Calculated properties

PET-OMAD-S+D3(BJ) (machine-learned potential) gives HfSnPt2S8 [C2/c] a S-wave velocity of the polycrystalline material of 2.068 km/s and a Debye temperature derived from elastic moduli of 253.6 K.
DFT-HSE06 gives La2As4O8BrCl [I4/mmm] (on the lattice of La2Sb4O8BrCl) a calculated direct band gap of 1.198 eV.
revTPSS gives Mg2SnTe4 [I-42m] an E_f of -0.5 eV per atom.
PET-OMat-S (machine-learned potential) predicts that TiMoAs2 [Pmc21] (uniaxial strain ε = +1% along [001]) has an atomic volume of 17 Å^3/atom.
EAM (force field) predicts that ZrCo7 [P-6m2] (remark: without LO-TO splitting) has a highest-frequency Γ mode without LO–TO splitting of 328 1/cm.
DFT-PBEsol predicts that BaNiF6 [R-3m] has a calculated Eg of 1.4 eV.
PET-MAD-S 1.6 (machine-learned potential) predicts that Ca2HfSe4 [I4/mmm] has a frequency of the lowest Γ-point optical mode (negative values denote imaginary frequencies) of -76.17 1/cm.
SevenNet-0 (machine-learned potential) predicts that BaCu2O3 [Cmmm] (-1% biaxial strain in the (001) plane) has an atomic volume of 15 Å^3/atom.